Computed values

TiRuPtCu (No. 47), at 6 gigapascals | HSE12s | density of states within about 0.2 eV of the Fermi level: 0.517 states/eV per atom | mean Fermi velocity: 4.038 10⁵ m/s
Co2Pt7 (No. 162) | r²SCAN+SOC | density of states within about 0.2 eV of the Fermi level: 0.820 states/eV per atom | largest spin moment on one atom: 2.188 μB | largest orbital moment on one atom, in size: 0.105 μB
Ca2Ir2Al (No. 71) | vdW-DF-C09 | density of states within about 0.2 eV of the Fermi level: 0.431 states/eV per atom
Cs2NaNbOF5 (I4mm), -1% uniaxial strain along [110] | r2SCAN | density of states within about 0.2 eV of the Fermi level: 0.547 states/eV per atom | energy relative to the unstrained cell: 0.327 meV/atom | uniaxial stress, positive in tension: -0.482 GPa
Sc2Rh4Ag2B (No. 139), cell parameters taken from Sc2Rh4Cu2B | LDA | density of states within about 0.2 eV of the Fermi level: 0.320 states/eV per atom
ZrRuCo4 (No. 216), -1% isotropic strain within the (001) plane | BEEF-vdW | density of states within about 0.2 eV of the Fermi level: 1.066 states/eV per atom | spin polarisation near the Fermi level: -62.09 % | largest spin moment on one atom: 1.470 μB
Ge3S2Te4 (No. 156), at 2 gigapascals | PBEsol | density of states within about 0.2 eV of the Fermi level: 0.631 states/eV per atom
RuCoCuAl (P4mm) | LDA | density of states within about 0.2 eV of the Fermi level: 1.240 states/eV per atom | mean Fermi velocity: 2.508 10⁵ m/s | spin polarisation near the Fermi level: -35.53 % | largest spin moment on one atom: 1.009 μB
LaCo (No. 194), +0.5% isotropic strain within the (0001) plane | PBEsol | density of states within about 0.2 eV of the Fermi level: 0.681 states/eV per atom | mean Fermi velocity: 3.742 10⁵ m/s | spin polarisation near the Fermi level: 5.85 % | largest spin moment on one atom: 0.701 μB | magnetocrystalline anisotropy (positive for an easy axis): -0.266 meV/atom | magnetocrystalline anisotropy per volume (positive for an easy axis): -1.969 MJ/m³
LaCoZn3 (Pm-3m), at 10 GPa | SCAN | density of states within about 0.2 eV of the Fermi level: 0.574 states/eV per atom | largest spin moment on one atom: 0.781 μB
V2S3Se (No. 156) | vdW-DF2 | density of states within about 0.2 eV of the Fermi level: 0.468 states/eV per atom | spin polarisation near the Fermi level: -70.78 % | largest spin moment on one atom: 0.916 μB
B2 LuZn | r²SCAN+D3(BJ) | density of states within about 0.2 eV of the Fermi level: 0.625 states/eV per atom | mean Fermi velocity: 5.438 10⁵ m/s
CoNiSn2 (No. 11) | optB88-vdW | density of states within about 0.2 eV of the Fermi level: 0.616 states/eV per atom
HfW3C2N2 (No. 166) | LDA | density of states within about 0.2 eV of the Fermi level: 0.549 states/eV per atom
WAlO4 (No. 65), +0.75% isotropic strain within the (001) plane | SCAN | density of states within about 0.2 eV of the Fermi level: 0.150 states/eV per atom
CaCoF6 (No. 166) | PBEsol+SOC | density of states within about 0.2 eV of the Fermi level: 0.650 states/eV per atom | largest spin moment on one atom: 0.725 μB | largest orbital moment on one atom, in size: 0.197 μB
Ag2Zn3Ga3 (No. 155) | LDA | density of states within about 0.2 eV of the Fermi level: 0.170 states/eV per atom
Nb8Au (I4/mmm), -2% biaxial strain in the (001) plane | PBEsol | density of states within about 0.2 eV of the Fermi level: 0.867 states/eV per atom | energy relative to the unstrained cell: 12.31 meV/atom | mean in-plane stress, positive in tension: -5.576 GPa
In3Se (No. 44), cell parameters taken from In3Te | HSE06 | density of states within about 0.2 eV of the Fermi level: 0.262 states/eV per atom | mean Fermi velocity: 9.613 10⁵ m/s
Na2Zn2GeSn (No. 187), cell parameters taken from Sr2Zn2GeSn | r2SCAN | density of states within about 0.2 eV of the Fermi level: 0.531 states/eV per atom | shear modulus (Hill average): 6.13 GPa | Young's modulus (Hill average): 15.90 GPa | elastic constant C11: 60.48 GPa | elastic constant C12: 25.89 GPa | elastic constant C13: 12.54 GPa
molybdenum diarsenide (No. 36), at 12 gigapascals | AM05 | density of states within about 0.2 eV of the Fermi level: 0.181 states/eV per atom
NbCo2Pt (Fm-3m) | WC | density of states within about 0.2 eV of the Fermi level: 1.512 states/eV per atom | mean Fermi velocity: 2.043 10⁵ m/s | spin polarisation near the Fermi level: -55.28 % | largest spin moment on one atom: 0.670 μB
CoNi3Ge2Si2 (Amm2) | HSE06 | density of states within about 0.2 eV of the Fermi level: 0.130 states/eV per atom
Zr3MoCo2Cu2 (No. 99), cell parameters taken from Ti3MoCo2Cu2 | OFR2 | density of states within about 0.2 eV of the Fermi level: 0.593 states/eV per atom